Q: What does r²SCANh give for Zn2P2S6 (zinc phosphorus trisulfide) (R-3)?
A: The volume is 20.8 Å³ per atom.

Q: What does r²SCAN+rVV10 give for Lu2TeO6 (lutetium tellurate) (P321)?
A: The formation energy is -2.81 eV per atom.